Simulation summary

Compound & Space group & Case & Functional & Remark & Result & experiment \\
\hline
FePd6 & C2/m & - & r2SCAN+DMFT at 600 K with a fixed double counting, paramagnetic, with an assumed rate for phonons & with mostly assumed scattering & ρ(T = 600 K) calculated within DMFT 61 μΩ-cm; paramagnetic DMFT Seebeck coefficient at 600 K 17 μV K⁻¹ & - \\
In$_2$Si$_2$O$_5$ & No. 60 & - & HSE06 & - & net magnetic moment μ 0.00 μ_B/atom & - \\
rutile hafnium oxide & No. 136 & - & r2SCAN0 & - & calculated lowest direct bandgap 6.85 eV; ρ 9.37 g/cm³; energy above the convex hull of competing phases 42 meV atom⁻¹ & HfO2 (phase not stated): smallest direct gap = 5.9 eV; HfO2 (tetragonal, P42/nmc): density = 10.01 g/cm³ (high-temperature phase) \\
tetragonal TaRu & - & - & r2SCAN & - & modulus of rigidity 80 GPa; Young's modulus (Y) 218 GPa & Young's modulus = 250 GPa (L1_0) \\
Zr$_2$Cl$_3$ & No. 164 & - & r2SCAN+rVV10 & - & net magnetic moment μ 0.00 μ_B/atom & - \\
MnAlSi & No. 43 & - & r2SCAN+rVV10 & - & net magnetic moment μ 0.00 μ_B/atom & - \\
vaterite calcium carbonate (C2 model) & - & - & DD-r2SCANH & - & excess of the smallest direct bandgap over the fundamental bandgap at the DD-r2SCANH level 0.04 eV & - \\
silicon carbide (SiC) & No. 61 & (610)-oriented surface & r2SCAN & - & VBM depth below vacuum 5.66 eV & SiC (phase not stated): ionisation energy = 6.5 eV (approximate value) \\
Li$_2$Mn$_5$O$_{10}$ & No. 2 & - & r2SCAN+U & - & modulus of rigidity 62 GPa; Young's modulus (Y) 158 GPa & - \\
rutile chromium dioxide & No. 136 & j: 0.2, double counting: following, bands: r2scan, kelvin: 600 & r2SCAN+DMFT at 600 K with J = 0.2 eV, paramagnetic, with an assumed rate for phonons & - & paramagnetic ρ$_{DMFT}$(600 K) 212 μΩ-cm; paramagnetic DMFT Seebeck coefficient at 600 K -12 μV K⁻¹ & - \\
HgGaAsBr2 & Fddd & wavelength: 355, thickness: 2000, diameter: 80, bias: 5, gap: HSE06, bands: semilocal & AMSET (on r2SCAN's bands) & - & μ$_e$ in the photodiode 85.4 cm²/(V s); μ$_p$ in the photodiode 2.2 cm²/(V s) & - \\
Pd$_2$Te & No. 62 & - & Eliashberg theory (on r2SCAN's linear response, with PBEsol's spin-orbit correction) & - & λ$_{ep}$⟨(ħω)²⟩ 57 meV²; α²F-weighted log-average phonon energy from r2SCAN, including any correction for SOC 7.3 meV & - \\